Computed values

tetragonal Nb$_4$N$_3$ [I4/mmm], O$_\text{i}$, O takes a site of N and pushes that atom out, under 1 bar each of H2O and H2, if no compound forms / RPBE on rescaled r2SCAN geometries (remark: not checked against measurements; the lowest interstitial has a host atom off its site, which may take a high barrier to reach; in the undisturbed crystal it would dissolve less, bind to vacancies more strongly and perhaps move faster) / log10 of the oxygen solubility (atoms per host atom) at 100 °C -4.5 / log10 of the oxygen solubility (atoms per host atom) at 400 °C -3.3 / log10 of the oxygen solubility (atoms per host atom) at 800 °C -2.6
orthorhombic nickel monosilicide [Pnma], O$_\text{i}$, under 1 bar of O2, if no compound forms / PBEsol on rescaled r2SCAN geometries (remark: not checked against measurements) / log10 of the oxygen solubility (atoms per host atom) at 100 °C -6.1 / log10 of the oxygen solubility (atoms per host atom) at 400 °C -5.6 / log10 of the oxygen solubility (atoms per host atom) at 800 °C -5.2
W2C [P-31m], interstitial O, under 1 bar each of H2O and H2, if no compound forms / RPBE on rescaled r2SCAN geometries (remark: not checked against measurements) / log10 of the oxygen solubility (atoms per host atom) at 100 °C -34.7 / log10 of the oxygen solubility (atoms per host atom) at 400 °C -20.3 / log10 of the oxygen solubility (atoms per host atom) at 800 °C -13.5
cubic platinum dialuminide [Fm$\bar{3}$m], O$_\text{i}$, under 1 bar of O2, if no compound forms / RPBE on rescaled r2SCAN geometries (remark: not checked against measurements; the lowest interstitial has a host atom off its site, which may take a high barrier to reach; in the undisturbed crystal it would dissolve less, bind to vacancies more strongly and perhaps move faster; beyond the dilute limit, so only a formal value) / log10 of the oxygen solubility (atoms per host atom) at 100 °C 19.9 / log10 of the oxygen solubility (atoms per host atom) at 400 °C 9.6 / log10 of the oxygen solubility (atoms per host atom) at 800 °C 4.9
cubic tungsten mononitride [Pm$\bar{3}$m], O$_\text{i}$, O takes a site of N and pushes that atom out, under 1 bar of O2, if no compound forms / r2SCAN+rVV10 on rescaled r2SCAN geometries (remark: not checked against measurements; the lowest interstitial has a host atom off its site, which may take a high barrier to reach; in the undisturbed crystal it would dissolve less, bind to vacancies much more strongly and perhaps move faster; beyond the dilute limit, so only a formal value) / log10 of the oxygen solubility (atoms per host atom) at 100 °C 26.0 / log10 of the oxygen solubility (atoms per host atom) at 400 °C 12.4 / log10 of the oxygen solubility (atoms per host atom) at 800 °C 6.2
hexagonal niobium disilicide [P6$_2$22], O$_\text{i}$, under 1 bar of O2, if no compound forms / RPBE on rescaled r2SCAN geometries (remark: not checked against measurements) / log10 of the oxygen solubility (atoms per host atom) at 100 °C -7.1 / log10 of the oxygen solubility (atoms per host atom) at 400 °C -6.1 / log10 of the oxygen solubility (atoms per host atom) at 800 °C -5.5